trigonal SrCa2Sb2 in #164 was studied in r²SCAN+rVV10, where its hole effective mass m_h* in the (001) plane equals 1.8 m_e and its hole effective mass along [001] equals 0.28 m_e.
Within r²SCAN+rVV10, monoclinic Tl2Ag2PaSe4 in #12 is found to have a hole eff. mass (b direction) of 36 m_e.